First-principles data

Ca2Pt2Au (C2/c, No. 15) was studied in r²SCAN, where its mean interband ε2 from 800 to 2500 nm equals 27. TlNpO3 (P4/mbm) was studied in r²SCAN, where its site moments (Np) equals 1.73 μB. CsGd2CuS4 (Cmcm, No. 63) was studied in HSE, where its theoretical least direct gap equals 1.97 eV. Within r²SCAN, V2Ru3 (I4/mmm, No. 139) is found to have a reflectance (450 nm) of 66 %, a reflectance (550 nm) of 67 %, a reflectance (633 nm) of 66 % and a reflectance (650 nm) of 65 %. Within r²SCAN, Mg2InGa (P4/mmm) is found to have a unscreened plasma energy of free electrons of 9.52 eV, a least unscreened plasma energy over polarisations of 8.90 eV, a lowest plasmon of 12.24 eV, a plasmonic quality −ε1/ε2 at 633 nm of 0.31, a sunlight absorbed by an opaque piece of 17 % and a daylight through a 10 nm film of 13 %. InOsO4 (P21/c, No. 14) was studied in HSE, where its theoretical band gap equals 1.7 eV. SrHPO3·H2O (P21/c, No. 14) was studied in r²SCAN+rVV10, where its energy above hull equals 28 meV/atom, its cohesive energy equals 4.69 eV/atom and its density equals 3.05 g/cm³. Zr3Ti2Cu3 (Immm, No. 71) was studied in r²SCAN, where its states at the Fermi level per eV per atom of its element (Zr 4d) equals 1.09, its states at the Fermi level per eV per atom of its element (Ti 3d) equals 0.96 and its states at the Fermi level per eV per atom of its element (Cu 3d) equals 0.15. Hf2Pt9Ag (P4/mmm) was studied in r²SCAN, where its shear modulus equals 86.1 GPa, its Young's modulus equals 230 GPa, its Poisson ratio equals 0.34, its density equals 19.3 g/cm³, its hydrostatic bulk modulus equals 234 GPa and its universal anisotropy index equals 0.36. TiV2Ru (Immm, No. 71) was studied in r²SCAN, where its states at the Fermi level equals 0.56 per eV per atom. Within r²SCAN, Sc2ZrZnC (P4/mmm, No. 123) is found to have a mean Bader basin volume (Sc) of 11.9 Å³, a mean Bader basin volume (Zr) of 17.4 Å³, a mean Bader basin volume (Zn) of 32.5 Å³ and a mean Bader basin volume (C) of 16.6 Å³. RbCeBr3 (Pnma, No. 62) was studied in r²SCAN+U, where its energy above hull equals 10 meV/atom and its density equals 4.46 g/cm³.